{"compound": "Y₄N₂Se₂S", "space_group": "No. 12", "method": "r²SCAN", "shear modulus G [GPa]": 43.5, "elastic modulus [GPa]": 110, "Poisson coefficient": 0.26, "density [g/cm3]": 4.75, "bulk modulus B [GPa]": 74.8, "universal elastic anisotropy index": 0.70}